{"formula": "I6 Mn1 Sb1 Tl1", "sg": "P312", "xc": "r²SCAN+U+rVV10", "formation energy [eV atom⁻¹]": -0.6}
{"formula": "YIr2Al2", "sg": "P4/nmm", "xc": "DFT-r2SCAN", "formation energy [eV atom⁻¹]": -1.0}
{"formula": "Al12 Mg16 Sn1", "sg": "Cm", "xc": "DFT-r2SCAN", "formation energy [eV atom⁻¹]": 0.0}
{"formula": "Au2 In1 Sb1 Se4", "sg": "P1", "xc": "r²SCAN+rVV10", "formation energy [eV atom⁻¹]": -0.2}
{"formula": "B6 Ge3 O17 Rb4", "sg": "Cc", "xc": "DFT-r2SCAN", "formation energy [eV atom⁻¹]": -2.3}
{"formula": "Mn1 Sc3 Se8 Tl4", "sg": "R-3m", "xc": "r²SCAN+rVV10", "formation energy [eV atom⁻¹]": -1.2}
{"formula": "Ba5 Rh1", "sg": "Pmma", "xc": "DFT-r2SCAN", "formation energy [eV atom⁻¹]": -0.1}
{"formula": "Ce1 P1 Se1", "sg": "C2/m", "xc": "DFT-r2SCAN", "formation energy [eV atom⁻¹]": -1.7}